Simulation summary

| Crystal | Space group | Theory | Result |
|---|---|---|---|
| Zr2TiN2 | C2/m | r2SCAN | Zr 4d orbital occupancy per atom 2.7; occupied Zr 4d band center relative to the Fermi level -2.95 eV; Ti 3d orbital occupancy per atom 2.7; occupied Ti 3d band center relative to the Fermi level -2.19 eV; N 2p orbital occupancy per atom 4.1; occupied N 2p band center relative to the Fermi level -5.10 eV |
| Mn2ZrWO8 | Cmmm | r²SCAN+U | manganese electric field gradient (V_zz) 4.94 ×10²¹ V/m²; η of the EFG at Mn 0.58; magnitude of the Mn quadrupole coupling constant 39.4 MHz; highest Mn NQR frequency 11.2 MHz; zirconium electric field gradient (V_zz) 7.49 ×10²¹ V/m²; η of the EFG at Zr 0.03 |
| rhombohedral YScMg2Au4 | No. 166 | r2SCAN | D(E_F) 0.46 per eV per atom |
| monoclinic K4AgAuP2 | No. 12 | r²SCAN + spin-orbit coupling | r2SCAN+SOC band gap 1.24 eV |